PW91 run on tetragonal ordered AlP0.5As0.5 in P-4m2, no. 115 (remark: doubtful) finished: electron effective mass = 0.33 m_e
r²SCAN run on defect chalcopyrite CdAl2S4 in I-4, -1.2% biaxial strain in the (110) plane finished: electron effective mass = 0.30 m_e
LDA run on cubic BaO3Ti, -1% biaxial strain parallel to (111) finished: electron effective mass = 0.56 m_e; vs experiment: BaO3Ti (P4mm): electron mass 6.5 m_e (n-type)
PBEsol run on BaCdAsF in P4/nmm finished: electron effective mass = 0.24 m_e
PBE run on rhombohedral ordered Cd0.2Zn0.8S in R3m, no. 160 finished: electron effective mass = 0.16 m_e
PBEsol+U run on Pb2SnTiO6 in R3m finished: electron effective mass = 0.38 m_e
mBJ run on trigonal ordered Mg0.5Zn0.5O in P3m1, no. 156, -1.5% biaxial strain parallel to (0001) finished: electron effective mass = 0.44 m_e
LDA run on orthorhombic Ge3O8Ti in Immm, no. 71 (remark: doubtful) finished: electron effective mass = 1.07 m_e